DFT (r2SCAN) run on O vacancy with 2 N in place of 2 O beside it near the interface of amorphous SiO2 on amorphous InGaZnO4, depth in a-SiO2 = 1.6 Å, relative to interface 1 (remark: one site in one model; includes a wider rearrangement of the stack; an unsure charge correction; the same calculation in HSE06 missed its lab check) finished: defect level (+4/+3) above EV of a-InGaZnO4 = 0.39 eV